{"compound": "fluorite-type CoSi2", "space_group": "Fm-3m", "system": "Au on Co's site", "method": "RPBE", "remark": "not checked against measurements", "one third of the trace of the isotropic elastic dipole tensor, Tr(P)/3 (positive if the defect expands the lattice) [eV]": 13.3}
{"compound": "rock-salt TiC", "space_group": "Fm-3m", "system": "Ir dopant on a Ti site", "method": "RPBE", "remark": "not checked against measurements", "one third of the trace of the isotropic elastic dipole tensor, Tr(P)/3 (positive if the defect expands the lattice) [eV]": -0.8}
{"compound": "diamond-cubic Ge", "space_group": "Fd-3m", "system": "interstitial Na, in the lowest form on its migration path", "method": "DFT (PBEsol)", "remark": "the same calculation in r2SCAN missed its lab check", "isotropic elastic dipole in charge state +1 with the Fermi level at the VBM (positive for lattice expansion) [eV]": 7.6}
{"compound": "MgO", "space_group": "Fm-3m", "system": "Ge dopant on a Mg site, ground-state configuration in each charge state", "method": "r2SCAN meta-GGA", "remark": "not checked against measurements", "elastic dipole P at charge 0, with P_ij = P δ_ij (positive for expansion of the host) [eV]": 9.9}